Simulation summary

At the GFN1-xTB (tight binding) level, trigonal W4S7Se (P3m1) (uniaxial strain ε = -3% along [11-20]) (remark: doubtful: it relaxed to a cell whose proportions differ from the given one's by over 8%) shows a volume per atom of 16.9 Å³ per atom. According to LDA, NbSnSe2Te2 (P2/m) has a DOS within ~0.2 eV of EF of 0.443 states/eV per atom. According to MACE-MPA-0+D3(BJ) (machine-learned potential), cubic GeSiO4 (F-43m) has a polycrystalline P-wave velocity of 8.825 km/s, a polycrystalline transverse sound velocity of 4.189 km/s and a Debye temperature from elastic wave velocities of 525.3 K. At the MACE-MPA-0 (machine-learned potential) level, orthorhombic Na2Si2O5 (Ccc2) ((001) plane strained biaxially by +0.5%) shows a ΔE vs. the undeformed cell of 0.328 meV per atom and an avg. in-plane stress (+ = tension) of 0.725 GPa.